HfZr2N3 (P-3m1), O substituting for N (site 4 of 4), 1 in 18 by DFT (PBE) → substitution energy -1.79 eV